r2SCAN predicts that tetragonal Zn2VTi (P4/mmm) has a reflectance at 450 nm of 53 %, a reflectance at 550 nm of 54 %, a reflectance at 633 nm of 54 % and a reflectance at 650 nm of 54 %.

r2SCAN gives La2AgIn8 (P4/mmm) a reflectance at 450 nm of 65 %, a reflectance at 550 nm of 73 %, a reflectance at 633 nm of 73 % and a reflectance at 650 nm of 73 %.

r2SCAN gives orthorhombic SnInIrCa (Cmc2_1) a reflectance at 450 nm of 43 %, a reflectance at 550 nm of 44 %, a reflectance at 633 nm of 50 % and a reflectance at 650 nm of 53 %.

r2SCAN gives tetragonal AgBaO2 (P4/mmm) a reflectance at 450 nm of 13 %, a reflectance at 550 nm of 22 %, a reflectance at 633 nm of 43 % and a reflectance at 650 nm of 45 %.

r2SCAN predicts that tetragonal AlZnPd14 (P4/mmm) has a reflectance at 450 nm of 61 %, a reflectance at 550 nm of 67 %, a reflectance at 633 nm of 69 % and a reflectance at 650 nm of 70 %.

r2SCAN gives tetragonal Al2ZnCu5 (I4/mmm) a reflectance at 450 nm of 54 %, a reflectance at 550 nm of 47 %, a reflectance at 633 nm of 67 % and a reflectance at 650 nm of 73 %.

r2SCAN+rVV10 predicts that monoclinic Nb2TaS6 (C2/m) has a reflectance at 450 nm of 24 %, a reflectance at 550 nm of 33 %, a reflectance at 633 nm of 43 % and a reflectance at 650 nm of 44 %.

r2SCAN gives Ca2Cu3AgGe4 (P-4m2) a reflectance at 450 nm of 32 %, a reflectance at 550 nm of 60 %, a reflectance at 633 nm of 72 % and a reflectance at 650 nm of 73 %.

r2SCAN predicts that HfCuGa5 (P4/mmm) has a reflectance at 450 nm of 62 %, a reflectance at 550 nm of 64 %, a reflectance at 633 nm of 67 % and a reflectance at 650 nm of 67 %.

r2SCAN predicts that half-Heusler BiIrHf has a reflectance at 450 nm of 46 %, a reflectance at 550 nm of 43 %, a reflectance at 633 nm of 43 % and a reflectance at 650 nm of 43 %.

r2SCAN predicts that monoclinic AlZn11La (C2/m) has a reflectance at 450 nm of 73 %, a reflectance at 550 nm of 74 %, a reflectance at 633 nm of 72 % and a reflectance at 650 nm of 71 %.

r2SCAN predicts that CoPd7 (I4/mmm) has a reflectance at 450 nm of 67 %, a reflectance at 550 nm of 70 %, a reflectance at 633 nm of 72 % and a reflectance at 650 nm of 73 %.

r2SCAN gives orthorhombic InAgSr3 (Cmcm) a reflectance at 450 nm of 46 %, a reflectance at 550 nm of 48 %, a reflectance at 633 nm of 63 % and a reflectance at 650 nm of 64 %.

r2SCAN gives monoclinic AlPt6Ba2Ge (C2/m) a reflectance at 450 nm of 54 %, a reflectance at 550 nm of 51 %, a reflectance at 633 nm of 51 % and a reflectance at 650 nm of 50 %.

r2SCAN predicts that orthorhombic Ga3CuSr (Cmcm) has a reflectance at 450 nm of 51 %, a reflectance at 550 nm of 56 %, a reflectance at 633 nm of 64 % and a reflectance at 650 nm of 65 %.

r2SCAN predicts that orthorhombic AuSr2Si (Amm2) has a reflectance at 450 nm of 30 %, a reflectance at 550 nm of 46 %, a reflectance at 633 nm of 43 % and a reflectance at 650 nm of 43 %.

r2SCAN gives Ca3Ga4Al4 (Immm) a reflectance at 450 nm of 65 %, a reflectance at 550 nm of 63 %, a reflectance at 633 nm of 64 % and a reflectance at 650 nm of 63 %.

r2SCAN predicts that rhombohedral Pt3Li2Sb2 (R3m) has a reflectance at 450 nm of 40 %, a reflectance at 550 nm of 50 %, a reflectance at 633 nm of 65 % and a reflectance at 650 nm of 65 %.

r2SCAN gives tetragonal PdCo2Ta2 (P4/mbm) a reflectance at 450 nm of 53 %, a reflectance at 550 nm of 52 %, a reflectance at 633 nm of 53 % and a reflectance at 650 nm of 53 %.

r2SCAN gives tetragonal Au2PtSc (I4/mmm) a reflectance at 450 nm of 49 %, a reflectance at 550 nm of 54 %, a reflectance at 633 nm of 52 % and a reflectance at 650 nm of 51 %.

r2SCAN gives tetragonal Au3MgBa2As4 (P-4m2) a reflectance at 450 nm of 39 %, a reflectance at 550 nm of 38 %, a reflectance at 633 nm of 39 % and a reflectance at 650 nm of 40 %.

r2SCAN predicts that cubic RuLaP (P2_13) has a reflectance at 450 nm of 51 %, a reflectance at 550 nm of 56 %, a reflectance at 633 nm of 58 % and a reflectance at 650 nm of 59 %.

r2SCAN predicts that Zr3NiRhIrAl3 (P-6) has a reflectance at 450 nm of 53 %, a reflectance at 550 nm of 60 %, a reflectance at 633 nm of 54 % and a reflectance at 650 nm of 55 %.

r2SCAN predicts that tetragonal PdNi2Zr2 (P4/mbm) has a reflectance at 450 nm of 51 %, a reflectance at 550 nm of 50 %, a reflectance at 633 nm of 55 % and a reflectance at 650 nm of 54 %.

r2SCAN gives tetragonal Al8Sc (I4/mmm) a reflectance at 450 nm of 78 %, a reflectance at 550 nm of 79 %, a reflectance at 633 nm of 79 % and a reflectance at 650 nm of 79 %.

r2SCAN+rVV10 predicts that tetragonal Sr4As2N (I4/mmm) has a reflectance at 450 nm of 25 %, a reflectance at 550 nm of 19 %, a reflectance at 633 nm of 15 % and a reflectance at 650 nm of 14 %.

r2SCAN gives orthorhombic Zn8Sc3 (Immm) a reflectance at 450 nm of 48 %, a reflectance at 550 nm of 45 %, a reflectance at 633 nm of 54 % and a reflectance at 650 nm of 56 %.

r2SCAN gives orthorhombic Ga2Au9La3 (Immm) a reflectance at 450 nm of 50 %, a reflectance at 550 nm of 57 %, a reflectance at 633 nm of 65 % and a reflectance at 650 nm of 66 %.

r2SCAN predicts that orthorhombic Pb2AgK (Cmcm) has a reflectance at 450 nm of 58 %, a reflectance at 550 nm of 52 %, a reflectance at 633 nm of 51 % and a reflectance at 650 nm of 52 %.

r2SCAN gives rhombohedral Pd17Ba2 (R-3m) a reflectance at 450 nm of 51 %, a reflectance at 550 nm of 57 %, a reflectance at 633 nm of 61 % and a reflectance at 650 nm of 62 %.

r2SCAN predicts that Hf2NiPdCu2In2 (P-4m2) has a reflectance at 450 nm of 37 %, a reflectance at 550 nm of 41 %, a reflectance at 633 nm of 50 % and a reflectance at 650 nm of 53 %.

r2SCAN gives C15 Al2Sc a reflectance at 450 nm of 55 %, a reflectance at 550 nm of 64 %, a reflectance at 633 nm of 66 % and a reflectance at 650 nm of 64 %.